Computed values

Crystal & Space group & Case & Method & Remark & Defect formation enthalpy ΔH$_{f}$ [eV] \\
\hline
rhombohedral ordered Mg$_{0.5}$Hg$_{0.5}$S & R3m & neutral S vacancy (V$_{S}$) (next to 3 Hg and 1 Mg), 28-atom host supercell, chemical potentials taken from the elemental phases & DFT (PBE) & - & 1.49 \\
tetragonal silicon(IV) oxide & I-4 & neutral Si vacancy (V$_{Si}$), oxygen-rich, 36 atoms/cell & SevenNet-l3i5 (machine-learned potential) & doubtful & 5.64 \\
SiP & - & neutral Si-on-P antisite (site 3 of 3) in a sheet, 36-atom cell, P-rich & PBEsol+D3 & doubtful: it includes the strain energy of another functional's geometry & 1.90 \\
cubic ordered Ba$_{0.5}$Sr$_{0.5}$Hf$_{0.5}$Ti$_{0.5}$O$_{3}$ & F-43m & neutral Ba vacancy (V$_{Ba}$), 40-atom host supercell, chemical potentials taken from the elemental phases & SevenNet-l3i5 (machine-learned potential) & - & 8.00 \\
orthorhombic K$_{2}$SbNbO$_{6}$ & Pmm2 & neutral Sb vacancy (V$_{Sb}$), 40-atom host supercell, chemical potentials taken from the elemental phases & PET-OMat-S (machine-learned potential) & - & 10.65 \\
orthorhombic ordered Cd$_{0.5}$Zn$_{0.5}$S$_{0.75}$Se$_{0.25}$ & Pmm2 & neutral Cd vacancy (V$_{Cd}$) (next to 2 S and 2 Se), 32-atom host supercell, chemical potentials taken from the elemental phases & PBE+D3(BJ) & doubtful: it includes the strain energy of another functional's geometry & 2.62 \\
trigonal Al$_{3}$As$_{2}$Sb & P3m1 & neutral Al vacancy (V$_{Al}$) (next to 4 As), 24-atom host supercell, chemical potentials taken from the elemental phases & DFT (PBE) & doubtful & 3.36 \\
trigonal ordered In$_{0.5}$Ga$_{0.5}$Sb & P3m1 & neutral interstitial H (H$_{i}$), 36-atom host supercell, chemical potentials taken from the elemental phases & DFT (PBEsol) & doubtful & 1.01 \\
hexagonal ordered Ta$_{0.5}$Nb$_{0.5}$STe & P-6m2 & neutral Te vacancy (V$_{Te}$), 24-atom host supercell, chemical potentials taken from the elemental phases & MACE-MPA-0 (machine-learned potential) & doubtful: it includes the strain energy of another functional's geometry & 1.70 \\
tetragonal AgTa$_{2}$Sb$_{3}$ & P-4m2 & neutral Sb vacancy (V$_{Sb}$) (5-fold site), 24-atom host supercell, chemical potentials taken from the elemental phases & DFT (PBE) & doubtful: it includes the strain energy of another functional's geometry & 3.25 \\
trigonal ordered W$_{0.5}$Mo$_{0.5}$S$_{0.25}$Se$_{1.75}$ & P3m1 & neutral Se-on-W antisite (Se$_{W}$) (next to 6 Se), 36-atom host supercell, chemical potentials taken from the elemental phases & DFT (PBE) & doubtful: it includes the strain energy of another functional's geometry & 4.92 \\
tetragonal LaNiSi & I4$_{1}$md & neutral Si vacancy (V$_{Si}$), 30-atom host supercell, chemical potentials taken from the elemental phases & DFT-LDA & - & 2.61 \\
InGaSSe & R3m & neutral S vacancy, 28-atom cell, from the pure elements & PBE+D3(BJ) & - & 3.37 \\
monoclinic ordered SnGe$_{0.5}$Si$_{1.5}$N$_{4}$ & Pm & neutral Ge-on-Si antisite (Ge$_{Si}$) (site 3 of 3), 28-atom host supercell, chemical potentials taken from the elemental phases & SevenNet-0 (machine-learned potential) & - & 2.18 \\
orthorhombic RuAl$_{2}$ & Fddd & neutral interstitial Li (Li$_{i}$), aluminum-rich, 24 atoms/cell & DFT-LDA & doubtful: it includes the strain energy of another functional's geometry & 4.16 \\
rhombohedral Zr$_{3}$NbC$_{4}$ & R-3m & neutral C vacancy (V$_{C}$) (next to 3 Nb and 3 Zr), 32-atom host supercell, chemical potentials taken from the elemental phases & DFT (PBEsol) & doubtful: it includes the strain energy of another functional's geometry & 1.01 \\
tetragonal ordered HfSn$_{0.5}$Si$_{0.5}$O$_{4}$ & I-4m2 & neutral Sn-on-Hf antisite (Sn$_{Hf}$) (8-fold site), 24-atom host supercell, chemical potentials taken from the elemental phases & PET-OMat-S (machine-learned potential) & - & 6.65 \\
half-Heusler TiPtGe & F-43m & neutral Ti vacancy, 24-atom cell, from the pure elements & PET-MAD-S 1.6 (machine-learned potential) & - & 3.42 \\
VSi3C4 & P3m1 & neutral C vacancy (site 2 of 4), 32-atom cell, from the pure elements & MACE-MPA-0 (machine-learned potential) & - & 1.76 \\
wurtzite gallium monophosphide & - & neutral interstitial Li (Li$_{i}$), gallium-rich, 36 atoms/cell & revPBE+D3(BJ) & doubtful: it includes the strain energy of another functional's geometry & 0.22 \\
EuGe2-type strontium digermanide & - & neutral interstitial N (N$_{i}$), strontium-rich, 27 atoms/cell & DFT (PBE) & - & 0.79 \\
hexagonal ordered Ti$_{2}$Ga$_{0.5}$Al$_{0.5}$C & P-6m2 & neutral Ga vacancy (V$_{Ga}$), 32-atom host supercell, chemical potentials taken from the elemental phases & DFT (PBEsol) & - & 2.88 \\
Cu6AlSn & Pmm2 & neutral Al vacancy, 32-atom cell, from the pure elements & PET-OMAD-S (machine-learned potential) & - & 2.22 \\
monoclinic ordered Na$_{0.75}$Li$_{0.25}$AlO$_{2}$ & C2 & neutral O vacancy (V$_{O}$) (site 3 of 4), 32-atom host supercell, chemical potentials taken from the elemental phases & DFT (PBEsol) & - & 6.01 \\
monoclinic TaSnS$_{4}$ & P2/m & neutral native Sn interstitial (Sn$_{i}$), 24-atom host supercell, chemical potentials taken from the elemental phases & PBE+D3(BJ) & - & 0.30 \\
tetragonal ordered CdS$_{0.5}$Se$_{0.5}$ & P4/mmm & neutral Se vacancy (V$_{Se}$), 32-atom host supercell, chemical potentials taken from the elemental phases & MACE-MPA-0 (machine-learned potential) & - & 1.52 \\
ZrSnSe4 & Imma & neutral Zr-on-Sn antisite, 24-atom cell, from the pure elements & rSCAN & doubtful: it includes the strain energy of another functional's geometry & -3.65 \\
monoclinic ordered Bi$_{2}$Se$_{1.5}$Te$_{1.5}$ & Cm & neutral Se vacancy (V$_{Se}$) (site 1 of 3), 30-atom host supercell, chemical potentials taken from the elemental phases & r²SCAN+rVV10 & doubtful: it includes the strain energy of another functional's geometry & 2.35 \\
trigonal ordered W$_{0.5}$Mo$_{0.5}$SeTe & P3m1 & neutral W-on-Mo antisite (W$_{Mo}$), 24-atom host supercell, chemical potentials taken from the elemental phases & DFT-LDA & doubtful: it includes the strain energy of another functional's geometry & 0.47 \\
HfZrO4 & P-421m & neutral Hf-on-Zr antisite, 24-atom cell, from the pure elements & PET-OMat-S (machine-learned potential) & - & -0.39 \\
trigonal CV$_{2}$ & P-3m1 & neutral interstitial O (O$_{i}$), vanadium-rich, 27 atoms/cell & DFT (PBEsol) & doubtful & -3.34 \\
chalcopyrite copper indium selenide & I-42d & neutral In vacancy (V$_{In}$), 32-atom host supercell, chemical potentials taken from the elemental phases & AM05 & - & 2.43 \\